Calculated properties

gaseous SiF3(NH2), name: aminotrifluorosilane
functional: ωB97X-D3(BJ)
Si partial atomic charge (Hirshfeld): 0.61 e
Hirshfeld charge q(F) per atom: -0.19 e
q_Hirshfeld(NH2 ligand): -0.04 e

gaseous SiMe3(OCH2CF3)⁺, doublet, cation of: trimethyl(2,2,2-trifluoroethoxy)silane
functional: ωB97X-D3(BJ)
Si partial atomic charge (Hirshfeld): 0.55 e
minimum Hirshfeld partial charge on any one CH3 ligand: 0.05 e
highest Hirshfeld charge on any one methyl ligand: 0.30 e
Hirshfeld charge on the 2,2,2-trifluoroethoxo ligand: 0.02 e
net Hirshfeld spin population at the Si site: 0.15
minimum Hirshfeld spin population of an individual coordinated methyl group: 0.04

gaseous SiF3(OPh), name: trifluoro(phenoxy)silane
functional: ωB97X-D3(BJ)
Si partial atomic charge (Hirshfeld): 0.65 e
Hirshfeld charge q(F) per atom: -0.18 e
Hirshfeld charge on the phenoxo ligand: -0.10 e

gaseous Si(NCO)2⁺, doublet, cation of: bis(isocyanato)silicon
functional: ωB97X-D3(BJ)
Si partial atomic charge (Hirshfeld): 0.81 e
Hirshfeld charge on each isocyanato ligand: 0.09 e
net Hirshfeld spin population at the Si site: 0.71
Hirshfeld spin population on each isocyanato ligand: 0.14

gaseous SiH2(PH3)⁺, doublet, cation of: dihydrido(phosphine)silicon
functional: ωB97X-D3(BJ)
Si partial atomic charge (Hirshfeld): 0.40 e
stockholder (Hirshfeld) charge on each H atom attached solely to the central Si: -0.01 e
Hirshfeld charge of the phosphine ligand: 0.61 e
net Hirshfeld spin population at the Si site: 0.79
unpaired spin population on each terminal H of the central Si from Hirshfeld analysis: 0.04
integrated Hirshfeld spin density on the phosphine ligand: 0.12

gaseous SiEt(NMe2)3, name: tris(dimethylamino)(ethyl)silane
functional: ωB97X-D3(BJ)
Si partial atomic charge (Hirshfeld): 0.44 e
Hirshfeld charge of the ethyl ligand: -0.09 e
Hirshfeld charge per dimethylamido ligand: -0.12 e

gaseous Si(OMe)2, name: dimethoxosilicon
functional: ωB97X-D3(BJ)
Si partial atomic charge (Hirshfeld): 0.30 e
net charge of each methoxo ligand from Hirshfeld analysis: -0.15 e

gaseous SiBr3, name: tribromosilyl radical
functional: ωB97X-D3(BJ)
Si partial atomic charge (Hirshfeld): 0.22 e
Hirshfeld charge q(Br) per atom: -0.07 e
net Hirshfeld spin population at the Si site: 0.62
Hirshfeld N_α − N_β for each Br atom: 0.13

gaseous SiCl(OH)⁻, doublet, anion of: chloro(hydroxo)silicon
functional: ωB97X-D3(BJ)
Si partial atomic charge (Hirshfeld): -0.32 e
Cl partial atomic charge (Hirshfeld): -0.40 e
hydroxo ligand Hirshfeld charge q(OH): -0.28 e
net Hirshfeld spin population at the Si site: 0.84
net Hirshfeld spin population at the Cl site: 0.07
Hirshfeld spin on the coordinated OH group: 0.09

gaseous SiEt(OMe)2, name: ethyldimethoxosilicon
functional: ωB97X-D3(BJ)
Si partial atomic charge (Hirshfeld): 0.35 e
Hirshfeld charge of the ethyl ligand: -0.06 e
minimum Hirshfeld charge of any OMe ligand: -0.15 e
most positive Hirshfeld (stockholder) charge on a coordinated methoxy group: -0.14 e
net Hirshfeld spin population at the Si site: 0.69
Hirshfeld spin population summed over the atoms of the ethyl ligand: 0.12

gaseous Si(GeH3)F3⁺, doublet, cation of: trifluoro(germyl)silane
functional: ωB97X-D3(BJ)
Si partial atomic charge (Hirshfeld): 0.74 e
Hirshfeld charge on the germyl ligand: 0.58 e
Hirshfeld charge q(F) per atom: -0.11 e
net Hirshfeld spin population at the Si site: 0.35
Hirshfeld spin population on the germyl ligand: 0.48
Hirshfeld N_α − N_β for each F atom: 0.06

gaseous SiMe2F2, name: difluorodimethylsilane
functional: ωB97X-D3(BJ)
Si partial atomic charge (Hirshfeld): 0.51 e
net charge on each methyl ligand from Hirshfeld population analysis: -0.06 e
Hirshfeld charge q(F) per atom: -0.20 e

gaseous SiH2Br, name: bromosilyl radical
functional: ωB97X-D3(BJ)
Si partial atomic charge (Hirshfeld): 0.23 e
Hirshfeld charge q(H) per atom: -0.06 e
Br partial atomic charge (Hirshfeld): -0.11 e
net Hirshfeld spin population at the Si site: 0.77
Hirshfeld N_α − N_β for each H atom: 0.06
net Hirshfeld spin population at the Br site: 0.12

gaseous SiFCl2Br, name: bromodichlorofluorosilane
functional: ωB97X-D3(BJ)
Si partial atomic charge (Hirshfeld): 0.39 e
F partial atomic charge (Hirshfeld): -0.18 e
Hirshfeld charge q(Cl) per atom: -0.08 e
Br partial atomic charge (Hirshfeld): -0.06 e

gaseous SiCl2(NH3)⁺, doublet, cation of: amminedichlorosilicon
functional: ωB97X-D3(BJ)
Si partial atomic charge (Hirshfeld): 0.45 e
Hirshfeld charge q(Cl) per atom: 0.01 e
Hirshfeld charge on the NH3 ligand: 0.53 e
net Hirshfeld spin population at the Si site: 0.69
Hirshfeld N_α − N_β for each Cl atom: 0.12
sum of Hirshfeld atomic spin populations over the NH3 ligand: 0.08

gaseous SiMe3(SMe)⁺, doublet, cation of: (methanethiolato)trimethylsilane
functional: ωB97X-D3(BJ)
Si partial atomic charge (Hirshfeld): 0.43 e
net charge on each methyl ligand from Hirshfeld population analysis: 0.01 e
Hirshfeld charge on the methanethiolato ligand: 0.53 e
net Hirshfeld spin population at the Si site: 0.03
Hirshfeld spin population on each methyl ligand: 0.03
Hirshfeld spin population on the methanethiolato ligand: 0.93

gaseous Si(CF3)F⁺, doublet, cation of: fluoro(trifluoromethyl)silicon
functional: ωB97X-D3(BJ)
Si partial atomic charge (Hirshfeld): 0.80 e
sum of Hirshfeld atomic charges over the CF3 group: 0.30 e
q_Hirshfeld(terminal F on central Si): -0.10 e
net Hirshfeld spin population at the Si site: 0.43
spin population on CF₃ (Hirshfeld): 0.53
Hirshfeld spin population of the monatomic F ligand on the central Si: 0.04

gaseous Si(nPr)F2, name: difluoro(propyl)silicon
functional: ωB97X-D3(BJ)
Si partial atomic charge (Hirshfeld): 0.41 e
Hirshfeld charge on the propyl ligand: 0.00 e
Hirshfeld charge q(F) per atom: -0.20 e
net Hirshfeld spin population at the Si site: 0.72
Hirshfeld spin population on the propyl ligand: 0.16
Hirshfeld N_α − N_β for each F atom: 0.06

gaseous SiH2(NMe2), name: (dimethylamido)dihydridosilicon
functional: ωB97X-D3(BJ)
Si partial atomic charge (Hirshfeld): 0.21 e
stockholder (Hirshfeld) charge on each H atom attached solely to the central Si: -0.08 e
net charge on the dimethylamino ligand from Hirshfeld population analysis: -0.06 e
net Hirshfeld spin population at the Si site: 0.69
unpaired spin population on each terminal H of the central Si from Hirshfeld analysis: 0.06
spin population (Hirshfeld) on N(CH3)2: 0.19

gaseous SiH3(NCO)⁺, doublet, cation of: (isocyanato)silane
functional: ωB97X-D3(BJ)
Si partial atomic charge (Hirshfeld): 0.57 e
Hirshfeld q_min(H): 0.00 e
maximum H partial atomic charge (Hirshfeld): 0.02 e
Hirshfeld charge on the isocyanato ligand: 0.41 e
net Hirshfeld spin population at the Si site: 0.06
minimum stockholder (Hirshfeld) spin population at an individual H atom: 0.01

gaseous Si(iPr)Cl2⁻, singlet, anion of: dichloro(isopropyl)silicon
functional: ωB97X-D3(BJ)
Si partial atomic charge (Hirshfeld): -0.05 e
net Hirshfeld charge on the isopropyl fragment: -0.32 e
Hirshfeld charge q(Cl) per atom: -0.31 e

gaseous SiH(OH)⁻, doublet, anion of: hydrido(hydroxo)silicon
functional: ωB97X-D3(BJ)
Si partial atomic charge (Hirshfeld): -0.53 e
q_Hirshfeld(terminal H on central Si): -0.18 e
hydroxo ligand Hirshfeld charge q(OH): -0.29 e
net Hirshfeld spin population at the Si site: 0.87
Hirshfeld spin population of the monatomic H ligand on the central Si: 0.04
Hirshfeld spin on the coordinated OH group: 0.09

gaseous SiMe2, name: dimethylsilicon
functional: ωB97X-D3(BJ)
Si partial atomic charge (Hirshfeld): 0.22 e
net charge on each methyl ligand from Hirshfeld population analysis: -0.11 e

gaseous SiMe(SH)⁻, doublet, anion of: methyl(sulfanyl)silicon
functional: ωB97X-D3(BJ)
Si partial atomic charge (Hirshfeld): -0.38 e
net Hirshfeld charge on the Me ligand: -0.28 e
Hirshfeld partial charge of the hydrosulfido ligand: -0.33 e
net Hirshfeld spin population at the Si site: 0.80
Hirshfeld-partitioned spin population of the methyl fragment: 0.10
Hirshfeld spin population on the sulfanyl ligand: 0.10